DFT results

We ran PBE+U on ScAg$_{2}$NiF$_{7}$ in Imma, orthorhombic and found that its magnetization M is 0.00 Bohr magnetons per atom.
When Sr$_{3}$Ti$_{4}$Mn$_{2}$O$_{15}$ in C2/m, monoclinic is calculated with PBE+U, the magnetization M is 0.25 Bohr magnetons per atom.
When ScBi$_{2}$FeO$_{6}$ in R3, rhombohedral (ε$_{biax}$ = +2% in the (0001) plane, all other strains zero) is calculated with DFT (PBE), the magnetization M is 0.50 Bohr magnetons per atom.
When Ba2CrSi2O8 in Pba2 is calculated with r2SCAN meta-GGA, the magnetization M is 0.15 Bohr magnetons per atom.
When Fe$_{6}$CoPt in P4/mmm, tetragonal (ε$_{biax}$ = +1% in the (001) plane, all other strains zero) is calculated with DFT (PBEsol), the magnetization M is 2.28 Bohr magnetons per atom.
When SrFeCO$_{2}$ in P4/mmm, tetragonal ((100) in-plane biaxial strain of +2.4%) is calculated with r2SCAN meta-GGA, the magnetization M is 0.36 Bohr magnetons per atom.
We ran HSE06 hybrid DFT on Cs$_{2}$AgTiF$_{6}$ in Fm$\bar{3}$m, cubic and found that its magnetization M is 0.10 Bohr magnetons per atom.
We ran r2SCAN meta-GGA on Sr2Cr3O8 in C2/m and found that its magnetization M is 0.46 Bohr magnetons per atom.
We ran DFT (PBEsol) on Mn2SeTe in P-6m2 (+2.4% biaxial strain in the (0001) plane) and found that its magnetization M is 0.00 Bohr magnetons per atom.
We ran PBE+U on Sr$_{2}$YV$_{3}$O$_{9}$ in P1, triclinic and found that its magnetization M is 0.13 Bohr magnetons per atom.
We ran r2SCAN meta-GGA on BaCrNO$_{5}$ in Cm, monoclinic and found that its magnetization M is 0.38 Bohr magnetons per atom.
We ran RPBE on a 2D form of Cr$_{3}$Se$_{4}$ and found that its magnetization M is 1.43 Bohr magnetons per atom.